First-principles data

Within r²SCAN, rhombohedral Pt<sub>4</sub>Hg (space group R-3m) is found to have an average volume per atom of 16.2 A^3/atom. Within rev-vdW-DF2, monoclinic AlBN<sub>2</sub> (space group Cm) (biaxially strained by +0.75% in the (001) plane) (remark: without LO-TO splitting) is found to have a maximum zone-center phonon frequency (no LO-TO splitting) of 1107 cm-1. Within PET-OMAD-S (machine-learned potential), orthorhombic Hf<sub>4</sub>CN<sub>3</sub> (space group Cmmm) is found to have an isotropic shear modulus μ (Hill approximation) of 167.1 GPa, a Hill Young's modulus E<sub>H</sub> of 412.3 GPa, a ν<sub>H</sub> of 0.234, an isotropic aggregate V<sub>P</sub> of 5.910 km s⁻¹, a S-wave velocity of the polycrystalline material of 3.484 km s⁻¹ and a θ<sub>D</sub>^el of 508.1 K. Within r²SCAN, ZrPbO4 (space group I-4m2) is found to have a calculated density of 6.579 g cm⁻³, an average nearest-neighbor distance ⟨d<sub>NN</sub>⟩ of 2.103 angstrom, an avg. distance from Pb to its 6 NNs of 2.167 angstrom and an avg. distance from Zr to its 6 NNs of 2.114 angstrom. When SiC (P63mc) is measured, the band gap is 3.2 eV (2H). 2H-SiC (space group P63mc) was studied in M08-SO, where its calculated energy gap equals 5.42 eV. Zn2OSe (space group P3m1) (at 1 GPa) was studied in MACE-MPA-0 (machine-learned potential), where its average volume per atom equals 17.1 A^3/atom. orthorhombic In<sub>4</sub>Ga<sub>2</sub>P<sub>3</sub>Sb<sub>3</sub> (space group Pmm2) was studied in r²SCAN (remark: without LO-TO splitting), where its maximum zone-center phonon frequency (no LO-TO splitting) equals 314 cm-1. tetragonal HfSiO<sub>4</sub> (space group I4<sub>1</sub>/amd) (biaxially strained by +1.5% in the (001) plane) was studied in PET-OMat-S+D3(BJ) (machine-learned potential), where its E<sub>strain</sub> equals 5.856 meV/atom and its average in-plane stress (σ<sub>xx</sub> + σ<sub>yy</sub>)/2 (tensile > 0) equals 5.592 GPa. CaZnCl4 (space group I41/a) was studied in HSE06, where its calculated density equals 2.872 g cm⁻³, its average nearest-neighbor distance ⟨d<sub>NN</sub>⟩ equals 2.390 angstrom, its a equals 6.378 angstrom, its cell length c equals 14.06 angstrom and its avg. distance from Ca to its 8 NNs equals 2.918 angstrom. Within r2SCAN50, tetragonal LiNaMoO<sub>4</sub> (space group I-4) is found to have a calculated energy gap of 9.44 eV. trigonal Au<sub>2</sub>TiF<sub>6</sub> (space group P-31m) was studied in PET-MAD-S 1.6+D3(BJ) (machine-learned potential), where its minimum optical phonon frequency ω<sub>min</sub> at the Γ point (imaginary modes negative) equals 57.63 cm-1. ScZrRu2 (space group Fm-3m) was studied in r²SCAN, where its average volume per atom equals 16.8 A^3/atom. rhombohedral CaCu<sub>2</sub>Al (space group R-3m) was studied in r²SCAN, where its resistivity–mean free path product in the basal plane equals 8.329 10⁻¹⁶ Ω m² and its ρλ along the c-axis equals 26.14 10⁻¹⁶ Ω m². trigonal Zn<sub>2</sub>MgO<sub>3</sub> (space group P-3m1) was studied in WC, where its average volume per atom equals 9.6 A^3/atom. monoclinic La<sub>3</sub>YLu<sub>2</sub>Se<sub>3</sub>S<sub>3</sub> (space group Cm) was studied in GGA-PBEsol, where its minimum optical phonon frequency ω<sub>min</sub> at the Γ point (imaginary modes negative) equals 75.21 cm-1. Within HSE06, monoclinic ordered In<sub>0.5</sub>Ga<sub>0.25</sub>Al<sub>0.25</sub>As<sub>0.75</sub>P<sub>0.25</sub> (space group Cm) is found to have an average volume per atom of 24.9 A^3/atom.